When AlB2-type titanium diboride is calculated with r2SCAN+rVV10, the net magnetic moment μ is 0.00 Bohr magnetons per atom.

We ran r2SCAN+rVV10 on MgPb2As2 in R-3m and found that its net magnetic moment μ is 0.00 Bohr magnetons per atom.

We ran r2SCAN+rVV10 on high-temperature cubic potassium chlorate(VII) and found that its net magnetic moment μ is 0.00 Bohr magnetons per atom.

We ran r2SCAN+rVV10 on Hf2N2Se in Immm and found that its net magnetic moment μ is 0.00 Bohr magnetons per atom.

We ran DFT (PBEsol) on SrCd4 in I4/mmm and found that its net magnetic moment μ is 0.00 Bohr magnetons per atom.

We ran r2SCAN+rVV10 on Rb3HfBiS2 in Imm2 and found that its net magnetic moment μ is 0.00 Bohr magnetons per atom.

When Ru2Os6B10H in P-3m1 is calculated with DFT (r2SCAN), the net magnetic moment μ is 0.00 Bohr magnetons per atom.

We ran DFT (r2SCAN) on monoclinic rubidium tantalate and found that its net magnetic moment μ is 0.00 Bohr magnetons per atom.

When BaMg2Cd2 in I4/mmm is calculated with DFT (PBEsol), the net magnetic moment μ is 0.00 Bohr magnetons per atom.

We ran r2SCAN+rVV10 on ikunolite (Bi4S3) in R-3m and found that its net magnetic moment μ is 0.00 Bohr magnetons per atom.

When MgZrAu2 in Fm-3m is calculated with DFT (PBEsol), the net magnetic moment μ is 0.00 Bohr magnetons per atom.

When LuNi2B in P6_222 is calculated with DFT (r2SCAN), the net magnetic moment μ is 0.00 Bohr magnetons per atom.

When BaH2SeI2 in Pnma is calculated with DFT (r2SCAN), the net magnetic moment μ is 0.00 Bohr magnetons per atom.

When CsGeCl3 (cesium germanium trichloride) in Cmc2_1 is calculated with r2SCAN+rVV10, the net magnetic moment μ is 0.00 Bohr magnetons per atom.

We ran DFT (r2SCAN) on FrUTaO6 in P2/c and found that its net magnetic moment μ is 0.00 Bohr magnetons per atom.

We ran DFT (r2SCAN) on MoTcZn in I4mm and found that its net magnetic moment μ is 0.00 Bohr magnetons per atom.

We ran DFT (r2SCAN) on Ni2BeSi2 in P-3m1 and found that its net magnetic moment μ is 0.00 Bohr magnetons per atom.

We ran rev-vdW-DF2 on Mo3Se2Br in P2_1/m and found that its net magnetic moment μ is 0.00 Bohr magnetons per atom.

We ran DFT (r2SCAN) on Rb3Lu2(AsO4)3 in P-1 and found that its net magnetic moment μ is 0.00 Bohr magnetons per atom.

We ran DFT (r2SCAN) on CaMn2As2 in P-3m1 and found that its net magnetic moment μ is 0.00 Bohr magnetons per atom.

When CuBi in Pmma is calculated with vdW-DF-cx, the net magnetic moment μ is 0.00 Bohr magnetons per atom.

When RbIrS2 in R3m is calculated with DFT (r2SCAN), the net magnetic moment μ is 0.00 Bohr magnetons per atom.

We ran r2SCAN+rVV10 on LaBi3S6 in Pmn21 and found that its net magnetic moment μ is 0.00 Bohr magnetons per atom.

We ran DFT (PBE) on Pd2Ag5Cd in I4/mmm and found that its net magnetic moment μ is 0.00 Bohr magnetons per atom.